DFT results

HfTiVN₃ in #12 was studied in DFT (PBE), where its E_f equals -1.5 eV atom⁻¹.
CdHgBr₂I₂ in #115 was studied in PBE+D3(BJ), where its average volume per atom equals 37 Å^3/atom.
Sc2BGe2 in I4/mmm was studied in revTPSS, where its average volume per atom equals 18 Å^3/atom.
Within PBE+D3(BJ), W₃MoS₂Te₆ in #6 (under biaxial strain of +1% in the (001) plane) is found to have a first-shell Mo bond distance (max.) of 2.826 Å and a (001) out-of-plane strain of -1.304 %.